Simulation summary

compound & space group & system & functional & remark & result \\
\hline
Ca2TiO4 & I4/mmm, #139 & - & M06-SX & - & volume per atom 12.5 A^3/atom \\
MoVS2Se2 & P3m1, #156 & - & HSE06+D3(BJ) & - & volume per atom 17.6 A^3/atom \\
CaTiCu2Ge & I-4m2, #119 & at the lattice parameters of CaTiIr2Ge & HISS & - & density of states N(E) averaged over approximately E_F ± 0.2 eV 0.312 states/eV per atom \\
Hf4N & Cmmm, #65 & at the lattice parameters of Ti4N & DFT-r2SCAN & without LO-TO splitting & maximum zone-center phonon frequency (no LO-TO splitting) 713 1/cm \\
BiMoN3 & Cmcm & - & SevenNet-l3i5 (machine-learned potential) & - & lowest optical-branch frequency at the BZ center (negative for an imaginary mode) -69.58 1/cm \\
K2Li2PtO4 & C2/m, #12 & uniaxial ε_[001] = +1%, ε_⊥ = 0 & DSH & - & calculated min. direct gap 5.041 eV \\
BaAg2Si2 & I4/mmm, #139 & -2% biaxial strain parallel to (110) & PET-OMat-S (machine-learned potential) & without LO-TO splitting & maximum zone-center phonon frequency (no LO-TO splitting) 376 1/cm \\
Ba3Sr4O7 & Immm, #71 & uniaxial strain ε = -3.6% along [001] & DFT-r2SCAN & - & calculated band gap E_g 2.84 eV \\